Simulation summary

- MgRh2Sb (Fm-3m): r²SCAN Rh 4d electron count per atom (filled states) 8.7, centre of gravity of the occupied Rh 4d states with respect to the Fermi energy -2.98 eV, Sb 5s electron count per atom (filled states) 1.5, centre of gravity of the occupied Sb 5s states with respect to the Fermi energy -11.27 eV, Sb 5p electron count per atom (filled states) 3.5, centre of gravity of the occupied Sb 5p states with respect to the Fermi energy -5.23 eV
- UCs2S2Cl4 (#12): r²SCAN shifted to the HSE06 gap + spin-orbit coupling calculated blueshift of the absorption onset from the bandgap 0.07 eV, direct absorption edge (α = 10 μm⁻¹) 4.04 eV, direct absorption coefficient at 589 nm 0.00 per μm, photovoltaic efficiency limit of a 0.5 μm film from direct optical transitions 10.6 %